## GaP in F-43m, no. 216, perfect screw dislocation, Burgers vector 1/2⟨110⟩, line along ⟨110⟩, core structure: shuffle set, in the middle of a six-membered ring, dipole array with cores 19 Å apart
DFT (r2SCAN) results
remark: not checked against measurements
lower end of the bond-angle range in the core region: 90 °
upper limit of the bond-angle range at the core: 131 °
lower bound of the signed atomic volume change (Voronoi, vs. bulk) at the core: -2.4 %
max. ΔV/V_bulk of the atomic Voronoi cells at the core: 1.5 %

## SiC in F-43m, 30° Shockley partial, Burgers vector 1/6⟨112⟩, line along ⟨110⟩, glide plane (111), core structure: shuffle set, without the glide set's core column, dipole array with cores 14 Å apart
DFT (r2SCAN) results
remark: not checked against measurements; the cell has little or no gap, so it may not be converged
minimum bond angle at the Si core: 102 °
maximum bond angle at the Si core: 119 °

## InP in F-43m, no. 216, perfect screw dislocation, Burgers vector 1/2⟨110⟩, line along ⟨110⟩, core structure: shuffle set, in the middle of a six-membered ring, dipole array with cores 20 Å apart
DFT (r2SCAN) results
remark: not checked against measurements
lower end of the bond-angle range in the core region: 90 °
upper limit of the bond-angle range at the core: 133 °
lower bound of the signed atomic volume change (Voronoi, vs. bulk) at the core: -3.0 %
max. ΔV/V_bulk of the atomic Voronoi cells at the core: 1.0 %

## AlN in P63mc, no. 186, threading screw (c-type) dislocation, Burgers vector [0001], line along [0001], core structure: double 6 ring, with bonds between like atoms, dipole array with cores 19 Å apart
DFT (r2SCAN) results
remark: not checked against measurements
lower end of the bond-angle range in the core region: 79 °
upper limit of the bond-angle range at the core: 129 °
lower bound of the signed atomic volume change (Voronoi, vs. bulk) at the core: -3.9 %
max. ΔV/V_bulk of the atomic Voronoi cells at the core: 10.4 %